Computed values

According to SevenNet-l3i5 (machine-learned potential), CuHg2BS4 in I-4, no. 82 has a formation energy of -0.22 eV atom⁻¹.

According to HSE06+D3(BJ), ZrSSe in P3m1 (remark: doubtful: it includes the strain energy of another functional's geometry) has a formation energy of -1.68 eV atom⁻¹.

At the SOGGA11 level, Al2BiSbO8 in Immm shows a formation energy of -1.55 eV atom⁻¹.

At the MACE-MPA-0 (machine-learned potential) level, CaCoSn in P4/nmm, no. 129 shows a formation energy of -0.33 eV atom⁻¹.